Computed values

According to PBEsol, IrNiSi4 [#166] has a formation energy of -0.5 eV per atom. At the LAK level, Sr2SnO4 [#64] (remark: doubtful: it includes the strain energy of another functional's geometry) shows a formation energy of -2.7 eV per atom. At the BEEF-vdW level, CaHfIrAl [F-43m] shows a formation energy of -0.4 eV per atom. At the HSE06 level, InGa5As5Sb [P3m1] shows a formation energy of -0.4 eV per atom.